{"compound": "Mo diffusion along the Σ7 (21-30)[0001] symmetric tilt grain boundary in hcp Ru", "method": "DFT (PBEsol)", "remark": "the same calculation in r2SCAN missed its lab check; may depend on the cell's width", "Em of the Mo interstitial/interstitialcy along [0001] [eV]": 1.30, "Em of the Mo interstitial/interstitialcy along [4-510] [eV]": 3.96}